Computed values

rev-vdW-DF2 gives BuSH adsorbed on Mo(110), with half a layer of O in threefold hollows (2×1) (adsorbed without dissociation, 0.89/nm²) (remark: not checked against measurements; at best metastable, as a reacted form is lower in r2SCAN+rVV10) an adsorption energy, defined as E(adsorbate/surface) − E(surface) − E(free adsorbate) of -1.30 eV.
rev-vdW-DF2//r²SCAN+rVV10 predicts that SiHMe3 adsorbed on bare bixbyite In2O3(111) (adsorbed without dissociation, 0.56/nm²) (remark: not checked against measurements; at best metastable, as a reacted form is lower in r2SCAN+rVV10) has an adsorption energy, defined as E(adsorbate/surface) − E(surface) − E(free adsorbate) of -0.68 eV.
r²SCAN+rVV10 gives H2S adsorbed on hydroxylated α-Al2O3(1-102), with 4.1 terminal OH and 4.1 bridging OH per nm² (coverage 0.82 per nm², intact) (remark: not checked against measurements; at best metastable, as a reacted form is lower in r2SCAN+rVV10) an adsorption energy, defined as E(adsorbate/surface) − E(surface) − E(free adsorbate) of -0.99 eV.
r²SCAN+rVV10 gives SiH4 adsorbed on β-Si3N4(0001) carrying 6.0 Cl atoms and 6.0 NH groups per square nanometre (adsorbed without dissociation, 0.67/nm²) (remark: not checked against measurements) an adsorption energy, defined as E(adsorbate/surface) − E(surface) − E(free adsorbate) of -0.14 eV.
ωB97M-V//r²SCAN+rVV10 gives aniline adsorbed on amorphous InGaZnO4 with 6.9 OH per nm² (adsorbed without dissociation, 0.86/nm²) (remark: not checked against measurements; one small patch, and a learned potential made the glass; the surface is metastable, as it has a lower form) an adsorption energy, defined as E(adsorbate/surface) − E(surface) − E(free adsorbate) of -1.29 eV.
r²SCAN+rVV10 gives Ti(NMe2)4 adsorbed on Si(100)-(2×1), with one Cl on each dimer atom (adsorbed without dissociation, 0.85/nm²) (remark: not checked against measurements; the gap nearly closes, so it's sensitive to the cell and method) an adsorption energy, defined as E(adsorbate/surface) − E(surface) − E(free adsorbate) of -0.60 eV.
optB88-vdW//rev-vdW-DF2 predicts that fluorine adatom on the (110) face of RhAl with both aluminum and rhodium in the terminating layer (remark: the same calculation in rev-vdW-DF2 missed its lab check) has an energy of adsorption (negative = exothermic) of -4.76 eV and a formation energy with HF(g) and H2(g) as reference states of -0.96 eV.
ωB97M-V//r²SCAN+rVV10 gives ZnEt2 adsorbed on 4H-SiC(0001), with one H on each top Si atom (adsorbed without dissociation, 0.64/nm²) (remark: not checked against measurements) an adsorption energy, defined as E(adsorbate/surface) − E(surface) − E(free adsorbate) of -0.47 eV.
rev-vdW-DF2//r²SCAN+rVV10 predicts that EtOH adsorbed on Ge(100)-(2×1), with one Cl on each dimer atom (coverage 0.78 per nm², intact) (remark: not checked against measurements) has an adsorption energy, defined as E(adsorbate/surface) − E(surface) − E(free adsorbate) of -0.36 eV.
rev-vdW-DF2 gives AlH(CH3)2* on Al-terminated Al3Ti(110) (remark: this method missed its lab check; some starts fell apart, so it may be short-lived) an energy of adsorption (negative = exothermic) of -1.48 eV and a formation energy E_f with respect to solid aluminum and gaseous CH4 and H2 of 0.31 eV.
RPBE//rev-vdW-DF2 gives CH3CCH adspecies on the Si termination of C54 TiSi2(111) (remark: the same calculation in rev-vdW-DF2 missed its lab check) an energy of adsorption (negative = exothermic) of -1.55 eV and a formation energy with CH4(g) and H2(g) as reference states of 3.42 eV.
vdW-DF2 predicts that N2(ads) on clean Ru(0001) (adsorbed without dissociation, 0.99/nm²) (remark: the same calculation in r2SCAN+rVV10 missed its lab check) has an adsorption energy, defined as E(adsorbate/surface) − E(surface) − E(free adsorbate) of -0.47 eV.
rev-vdW-DF2 predicts that phenol adsorbed on bare NiAl(110) (adsorbed without dissociation, 1.08/nm²) (remark: the same calculation in r2SCAN+rVV10 missed its lab check) has an adsorption energy, defined as E(adsorbate/surface) − E(surface) − E(free adsorbate) of -0.69 eV.
r²SCAN+rVV10//rev-vdW-DF2 predicts that CO2 adsorbed on Ir(111) precovered with 3.9 C per nm² (1.03 nm² cell) (remark: the same calculation in rev-vdW-DF2 missed its lab check on clean surfaces; the search may have missed a lower arrangement of the layer) has an energy of adsorption (negative = exothermic) of -0.29 eV and a change in adsorption energy relative to the clean surface (positive = weaker binding) of -0.03 eV.
r²SCAN+rVV10 gives butanal adsorbed on amorphous Si2N2O with 1.7 NH2, 3.4 OH and 3.4 NH per nm² (adsorbed without dissociation, 0.85/nm²) (remark: not checked against measurements; one small patch, and a learned potential made the glass; the surface is metastable, as it has a lower form) an adsorption energy, defined as E(adsorbate/surface) − E(surface) − E(free adsorbate) of -1.34 eV.
rev-vdW-DF2//r²SCAN+rVV10 gives O2 on fluorinated wurtzite ZnO(10-10) with 11.9 F/nm² (adsorbed without dissociation, 0.75/nm²) (remark: not checked against measurements; the surface is metastable, as it has a lower form) an adsorption energy, defined as E(adsorbate/surface) − E(surface) − E(free adsorbate) of -0.12 eV.
r²SCAN+rVV10 predicts that the ZrCl4 + bare siloxane-terminated α-quartz SiO2(0001) system (adsorbed without dissociation, 0.70/nm²) (remark: not checked against measurements) has an adsorption energy, defined as E(adsorbate/surface) − E(surface) − E(free adsorbate) of -0.40 eV.
RPBE predicts that HI(ads) on clean W(110) (adsorbed without dissociation, 0.88/nm²) (remark: the same calculation in r2SCAN+rVV10 missed its lab check; at best metastable, as a reacted form is lower in r2SCAN+rVV10) has an adsorption energy, defined as E(adsorbate/surface) − E(surface) − E(free adsorbate) of -0.30 eV.
RPA@PBEsol//r²SCAN+rVV10 predicts that hydroxylated anatase TiO2(001) (4.7 terminal OH per nm²) with adsorbed SiH4 (adsorbed without dissociation, 0.78/nm²) (remark: not checked against measurements; the real surface's reconstruction is left out) has an adsorption energy, defined as E(adsorbate/surface) − E(surface) − E(free adsorbate) of -0.20 eV.
ωB97M-V//r²SCAN+rVV10 predicts that AlMe2Cl adsorbed on bare monoclinic ZrO2(001) (coverage 0.93 per nm², intact) (remark: not checked against measurements; counts from the monomer, though the vapour can be largely dimers; the surface is metastable, as it has a lower form; at best metastable, as a reacted form is lower in r2SCAN+rVV10; a bond of the surface opens) has an adsorption energy, defined as E(adsorbate/surface) − E(surface) − E(free adsorbate) of -3.32 eV.
vdW-DF2 predicts that N-(trimethylsilyl)dimethylamine on clean Ti(0001) (adsorbed without dissociation, 0.84/nm²) (remark: the same calculation in r2SCAN+rVV10 missed its lab check; at best metastable, as a reacted form is lower in r2SCAN+rVV10) has an adsorption energy, defined as E(adsorbate/surface) − E(surface) − E(free adsorbate) of -0.85 eV.
r²SCAN+rVV10 predicts that AlN(10-10) with one NH2 on each top Al and one H on each top N, with adsorbed SiH4 (adsorbed without dissociation, 1.08/nm²) (remark: not checked against measurements) has an adsorption energy, defined as E(adsorbate/surface) − E(surface) − E(free adsorbate) of -0.26 eV.
RPBE-D3//r²SCAN+rVV10 gives HfCp(NMe2)3 adsorbed on bare monoclinic WO3(001) (adsorbed without dissociation, 0.92/nm²) (remark: not checked against measurements; the gap nearly closes, so it's sensitive to the cell and method) an adsorption energy, defined as E(adsorbate/surface) − E(surface) − E(free adsorbate) of -1.83 eV.
RPBE//rev-vdW-DF2 gives atomic Cl adsorbed on Ni/Si-terminated NiSi(111) precovered with 3.5 Cl per nm² (A = 1.16 nm²) (remark: the same calculation in rev-vdW-DF2 missed its lab check on clean surfaces) an energy of adsorption (negative = exothermic) of -2.79 eV and a change in adsorption energy relative to the clean surface (positive = weaker binding) of 0.65 eV.
r²SCAN+rVV10 predicts that AlI3(ads) on clean Cu(111) (adsorbed without dissociation, 1.14/nm²) (remark: this method missed its lab check; partly dissociated, with a bond stretched by over 18%; counts from the monomer, though the vapour can be largely dimers) has an adsorption energy, defined as E(adsorbate/surface) − E(surface) − E(free adsorbate) of -2.82 eV.
HSE06-D3//r²SCAN+rVV10 gives Ta(NMe2)5 adsorbed on fluorinated monoclinic HfO2(-111), with 18.3 F per nm² (adsorbed without dissociation, 0.76/nm²) (remark: not checked against measurements; the surface is metastable, as it has a lower form; a bond of the surface opens) an adsorption energy, defined as E(adsorbate/surface) − E(surface) − E(free adsorbate) of -2.24 eV.
ωB97M-V//r²SCAN+rVV10 predicts that acetic acid adsorbed on a free monolayer of WSe2 (adsorbed without dissociation, 0.66/nm²) (remark: not checked against measurements) has an adsorption energy, defined as E(adsorbate/surface) − E(surface) − E(free adsorbate) of -0.35 eV.
RPBE predicts that atomic H adsorbed on bare TiN(111), ending in Ti (coverage 1.08 per nm²) (remark: the same calculation in r2SCAN+rVV10 missed its lab check; the slab's magnetism is unchecked) has an adsorption energy, defined as E(adsorbate/surface) − E(surface) − E(free adsorbate) of -3.43 eV and a ΔE_ads relative to ½ H2(g) of -1.14 eV.
r²SCAN+rVV10 predicts that HCOOH/α-MoO3(010) (clean surface) (adsorbed without dissociation, 0.77/nm²) has an adsorption energy, defined as E(adsorbate/surface) − E(surface) − E(free adsorbate) of -0.50 eV.
RPBE//rev-vdW-DF2 gives PF3 adsorbed on Rh(111) already carrying 5.1 P adatoms per square nanometre (A = 1.57 nm²) (remark: the same calculation in rev-vdW-DF2 missed its lab check on clean surfaces; the surface itself rearranges) an energy of adsorption (negative = exothermic) of -0.64 eV.
RPBE//rev-vdW-DF2 gives SiH3Cl/CoSi2(111) (Si termination, SiCl precoverage 5.4 nm⁻²) (A = 1.12 nm²) (remark: the same calculation in rev-vdW-DF2 missed its lab check on clean surfaces) an energy of adsorption (negative = exothermic) of 0.22 eV and a change in adsorption energy relative to the clean surface (positive = weaker binding) of 0.08 eV.
r²SCAN+rVV10 predicts that Mo(CO)6 on unpassivated RuAl(110) (adsorbed without dissociation, 1.00/nm²) (remark: this method missed its lab check; at best metastable, as a reacted form is lower in r2SCAN+rVV10) has an adsorption energy, defined as E(adsorbate/surface) − E(surface) − E(free adsorbate) of -3.82 eV.